With HISS, we obtain for SiGeO4 (I-4) (remark: doubtful: it includes the strain energy of another functional's geometry) an energy of mixing from SiO2 and GeO2 in the I-42d structure of 7.906 meV/atom.